Q: What does r2SCAN+rVV10//rev-vdW-DF2 give for *RuCl2(CO)3 → *RuCl(CO)3 + *Cl on Ru(0001) predosed with boron to 23.6 atoms nm⁻² (1.02 nm² cell) (remark: the same calculation in rev-vdW-DF2 missed its lab check on clean surfaces' barriers; the layer has a lower arrangement that the search missed; the saddle has no imaginary mode on a rigid slab; the search may have missed a lower arrangement of the layer; further bonds break past the saddle)?
A: The apparent activation barrier, referenced to the gas-phase reactant is -2.41 eV and the ΔETS relative to the clean surface (gas-phase reference for both) is 2.95 eV.

Q: What does LAK on r2SCAN geometries give for an O atom (bonded to 4 Zn; to 5 Zn without the defect; 2.56 Å from the defect) at an O vacancy (charge 0; the missing O was bonded to 1 Ga and 2 Zn; nearest metals Zn at 1.6 Å, Zn at 1.6 Å, Ga at 2.4 Å, Zn at 2.7 Å and Zn at 2.8 Å) in a-GaZnO (Ga:Zn = 1:5) (remark: such values missed their lab check; a learned potential made the glass)?
A: The ¹⁷O C_Q is -1.82 MHz.

Task: estimate the r2SCAN meta-GGA result for an O atom (bonded to 1 In and 2 Ga; 2.64 Å from the defect) at an O vacancy (charge +2; the missing O was bonded to 1 In and 2 Ga; nearest metals Ga at 1.7 Å, Ga at 2.0 Å, In at 2.5 Å, Ga at 3.0 Å and Ga at 3.0 Å) in amorphous In-Ga oxide (In:Ga = 1:2) (remark: such values missed their lab check; a learned potential made the glass).
Answer: ¹⁷O C_Q 5.59 MHz and asymmetry parameter η of the electric field gradient tensor 0.76

Q: What does r2SCAN+rVV10 give for an isolated slab with 6 metal-atom layers built from bulk ferroelectric Pca21 Hf0.5Zr0.5O2 in the (001) orientation (polar axis c, Hf and Zr in alternate planes, 1×2 cell, with 2 × (OH⁻ added on the positive face and H⁺ added on the negative face), doped with 1 Be for Hf and 1 O vacancy per 53 Å² cell, dopants in the middle layers) (remark: not checked against measurements; the doped film is only metastable; includes a rearrangement of a face)?
A: The Be solution energy with wurtzite BeO as the Be source and monoclinic HfO2 as the sink is 2.140 eV per Be.